Calculated properties

Task: estimate the r²SCAN result for SmCoSi in P4/nmm.
Answer: average QTAIM charge of Sm 1.33 e, average QTAIM charge of Co -0.56 e and average QTAIM charge of Si -0.77 e

Task: estimate the r²SCAN result for Zr2Ir5Si3 in Cmc21.
Answer: average QTAIM charge of Zr 1.79 e, average QTAIM charge of Ir -1.33 e and average QTAIM charge of Si 1.02 e

Q: What does r²SCAN give for rhodium(II) oxide (RhO) in P42/mmc, #131?
A: The average QTAIM charge of Rh is 0.94 e and the average QTAIM charge of O is -0.94 e.

Task: estimate the r2SCAN+rVV10 result for CeI8Na2Sn in P2/m, #10.
Answer: average QTAIM charge of Na 0.86 e, average QTAIM charge of Ce 1.87 e, average QTAIM charge of Sn 1.09 e and average QTAIM charge of I -0.59 e

Task: estimate the r²SCAN result for Pd2ZnBi in P4/mmm.
Answer: average QTAIM charge of Pd -0.40 e, average QTAIM charge of Zn 0.49 e and average QTAIM charge of Bi 0.32 e

Task: estimate the r²SCAN result for O12S3Sn2 in R-3, #148.
Answer: average QTAIM charge of Sn 2.20 e, average QTAIM charge of S 4.08 e and average QTAIM charge of O -1.39 e

Task: estimate the r²SCAN result for Ag2AlZn3 in C2/m, #12.
Answer: average QTAIM charge of Ag -0.34 e, average QTAIM charge of Zn -0.01 e and average QTAIM charge of Al 0.70 e

Task: estimate the r²SCAN result for Ga2Ti5V in P-4m2, #115.
Answer: average QTAIM charge of Ti 0.68 e, average QTAIM charge of V -0.04 e and average QTAIM charge of Ga -1.68 e

Q: What does r²SCAN give for AuCa4Pt in C2/c, #15?
A: The average QTAIM charge of Ca is 1.23 e, the average QTAIM charge of Pt is -2.31 e and the average QTAIM charge of Au is -2.61 e.

Q: What does r²SCAN give for ordered Hg0.5Zn0.5O in Pna21, #33?
A: The average QTAIM charge of Hg is 0.93 e, the average QTAIM charge of Zn is 1.33 e and the average QTAIM charge of O is -1.13 e.

Task: estimate the r2SCAN+rVV10 result for Br3Li2Rb in Immm, #71.
Answer: average QTAIM charge of Rb 0.85 e, average QTAIM charge of Li 0.90 e and average QTAIM charge of Br -0.89 e

Q: What does r²SCAN give for Ge3Ir4Y2Zn in P-4m2, #115?
A: The average QTAIM charge of Y is 1.85 e, the average QTAIM charge of Ir is -1.22 e, the average QTAIM charge of Zn is 0.35 e and the average QTAIM charge of Ge is 0.27 e.

Q: What does r²SCAN give for F8O5Y6 in P1, #1?
A: The average QTAIM charge of Y is 2.31 e, the average QTAIM charge of O is -1.43 e and the average QTAIM charge of F is -0.84 e.

Q: What does r2SCAN+rVV10 give for C16H16N6O12 in P-1, #2?
A: The average QTAIM charge of C is 0.34 e, the average QTAIM charge of H is 0.27 e, the average QTAIM charge of O is -0.75 e and the average QTAIM charge of N is -0.13 e.

Task: estimate the r²SCAN result for CrIr6Ni in P4/mmm, #123.
Answer: average QTAIM charge of Cr 1.15 e, average QTAIM charge of Ni 0.42 e and average QTAIM charge of Ir -0.26 e

Task: estimate the r²SCAN result for rock-salt TmAs in Fm-3m.
Answer: average QTAIM charge of Tm 1.77 e and average QTAIM charge of As -1.77 e